First-principles data

low-cristobalite SiO2 (101) facet terminated by single silanols at 4.9/nm², C atom (in C6H16MoN3; bonded to 3 H and C; one of 3 alike) of the adsorbed product of the step O-Mo(NtBu)2(NMe2)* → O-Mo(NtBu)(NMe2)(NH)* + Me2C=CH2 (earlier: Mo(NtBu)2(NMe2)2 binds at O-H and loses NMe2 as HNMe2), coverage 0.61 per nm²; HSE06 ΔSCF on r²SCAN+rVV10 geometries (remark: its lab check passed, but had no case like this; the product may have lower forms); C 1s XPS binding energy referred to the vacuum level of the surface before adsorption and calibrated to a single measured peak: 290.36 eV
clean monoclinic HfO2(-111) surface, C atom (bonded to 2 H, N and C; one of 3 alike) of intact adsorbed Hf(NEtMe)4, coverage 0.76 per nm²; HSE06 ΔSCF on r²SCAN+rVV10 geometries (remark: its lab check passed, but had no case like this); C 1s XPS binding energy referred to the vacuum level of the surface before adsorption and calibrated to a single measured peak: 290.51 eV